Y4ZnAl3 (Imm2) was studied in r2SCAN, where its average QTAIM atomic volume of Y equals 18.9 Å3, its average QTAIM atomic volume of Zn equals 30.9 Å3 and its average QTAIM atomic volume of Al equals 31.1 Å3.

Within r2SCAN, LaPO (Cmcm) is found to have an average QTAIM atomic volume of La of 19.3 Å3, an average QTAIM atomic volume of P of 24.6 Å3 and an average QTAIM atomic volume of O of 13.1 Å3.

BaPdSn2Si (I4mm) was studied in r2SCAN, where its average QTAIM atomic volume of Ba equals 25.9 Å3, its average QTAIM atomic volume of Pd equals 23.6 Å3, its average QTAIM atomic volume of Sn equals 25.1 Å3 and its average QTAIM atomic volume of Si equals 23.0 Å3.

Within r2SCAN, RaPa2N4 (Fd-3m) is found to have an average QTAIM atomic volume of Ra of 31.6 Å3, an average QTAIM atomic volume of Pa of 17.9 Å3 and an average QTAIM atomic volume of N of 16.8 Å3.

Within r2SCAN, CeAm2N3 (Immm) is found to have an average QTAIM atomic volume of Ce of 17.3 Å3, an average QTAIM atomic volume of Am of 18.5 Å3 and an average QTAIM atomic volume of N of 13.8 Å3.

Within r2SCAN, La2NiAgC (P4/mmm) is found to have an average QTAIM atomic volume of La of 23.0 Å3, an average QTAIM atomic volume of Ni of 17.9 Å3, an average QTAIM atomic volume of Ag of 29.1 Å3 and an average QTAIM atomic volume of C of 13.9 Å3.

GeH2SI2 (Cmc2_1) was studied in r2SCAN+rVV10, where its average QTAIM atomic volume of Ge equals 19.2 Å3, its average QTAIM atomic volume of H equals 7.0 Å3, its average QTAIM atomic volume of S equals 25.6 Å3 and its average QTAIM atomic volume of I equals 52.0 Å3.

Within r2SCAN, V4GeC2As (P-6m2) is found to have an average QTAIM atomic volume of V of 8.8 Å3, an average QTAIM atomic volume of Ge of 18.8 Å3, an average QTAIM atomic volume of C of 11.1 Å3 and an average QTAIM atomic volume of As of 18.1 Å3.

Within r2SCAN+U+rVV10, Mo3SeBr7 (P3m1) is found to have an average QTAIM atomic volume of Mo of 15.6 Å3, an average QTAIM atomic volume of Se of 30.4 Å3 and an average QTAIM atomic volume of Br of 33.1 Å3.

Within r2SCAN+U, PbFe2(SeO3)4 (P1) is found to have an average QTAIM atomic volume of Pb of 22.8 Å3, an average QTAIM atomic volume of Fe of 7.6 Å3, an average QTAIM atomic volume of Se of 15.2 Å3 and an average QTAIM atomic volume of O of 14.5 Å3.

Ca2Cu4SnSb3 (P-4m2) was studied in r2SCAN, where its average QTAIM atomic volume of Ca equals 15.0 Å3, its average QTAIM atomic volume of Cu equals 16.9 Å3, its average QTAIM atomic volume of Sn equals 25.6 Å3 and its average QTAIM atomic volume of Sb equals 29.8 Å3.

CrSnSe3 (P2_1/m) was studied in r2SCAN+rVV10, where its average QTAIM atomic volume of Cr equals 11.1 Å3, its average QTAIM atomic volume of Sn equals 19.6 Å3 and its average QTAIM atomic volume of Se equals 28.8 Å3.